{"compound": "HfAg5Sn2", "space_group": "Pmm2", "method": "revTPSS", "calculated band gap E_g [eV]": 0.00}
{"compound": "CuAu-ordered copper indium diselenide", "measured": "CuInSe2 (phase not stated): band gap 1.06 eV (single crystal, 1.5 K, B exciton energy plus binding energy, p-type, photoluminescence)", "method": "HSEsol", "calculated band gap E_g [eV]": 0.60}
{"compound": "YbS (ytterbium monosulfide)", "space_group": "Fm-3m", "system": "at the lattice parameters of YbSe", "measured": "unstrained YbS (Fm-3m): band gap 1.0 eV (approximate value)", "method": "PW91", "calculated band gap E_g [eV]": 0.00}
{"compound": "KTlAl2F8", "space_group": "Cmmm", "method": "DFT-HSE06", "calculated band gap E_g [eV]": 6.38}
{"compound": "SeBr", "space_group": "Aea2", "system": "at 8 GPa", "method": "HSE06@PBE", "calculated band gap E_g [eV]": 0.86}
{"compound": "Mn2AsP2", "space_group": "P63/mmc", "system": "ε_biax = +1.5% in the (11-20) plane", "method": "optB88-vdW", "calculated band gap E_g [eV]": 0.00}
{"compound": "Na2LiS3", "space_group": "Amm2", "system": "at 3 gigapascals", "method": "DFT-PBE", "remark": "doubtful", "calculated band gap E_g [eV]": 0.43}
{"compound": "WO3", "space_group": "Pm-3m", "system": "-1.6% biaxial strain in the (111) plane", "measured": "unstrained WO3 (P21/c): band gap 2.6 eV (bulk)", "method": "HSE06@PBE", "calculated band gap E_g [eV]": 2.17}
{"compound": "CdSnSSe", "space_group": "P4/mmm", "system": "on the lattice of PbSnSSe", "method": "MS2", "calculated band gap E_g [eV]": 0.00}
{"compound": "ordered V3Ge0.5Si0.5", "space_group": "Pm-3", "method": "DFT-PBEsol", "calculated band gap E_g [eV]": 0.00}
{"compound": "Ga6AlP3As4", "space_group": "R3m", "system": "uniaxial strain ε = +1.5% along [11-20]", "method": "DFT-PBEsol", "calculated band gap E_g [eV]": 0.80}
{"compound": "Zr2GeSiO8", "space_group": "I-4", "system": "-1.2% uniaxial strain along [110]", "method": "PW91", "calculated band gap E_g [eV]": 3.79}
{"compound": "CuGaAsCl", "space_group": "I212121", "method": "DFT-HSE06", "remark": "doubtful: the step to a band edge, which was taken from another method's bands, may not hold here", "calculated band gap E_g [eV]": 1.22}
{"compound": "LuSbAs", "space_group": "C2", "method": "RPBE", "calculated band gap E_g [eV]": 0.00}
{"compound": "BaTiAg2Sb4", "space_group": "P4mm", "method": "DFT-PBEsol", "calculated band gap E_g [eV]": 0.00}
{"compound": "BeCl2 (beryllium chloride)", "space_group": "P-3m1", "system": "uniaxial strain ε = -1.6% along [1-100]", "method": "GW (G0W0 from PBE)", "calculated band gap E_g [eV]": 7.93}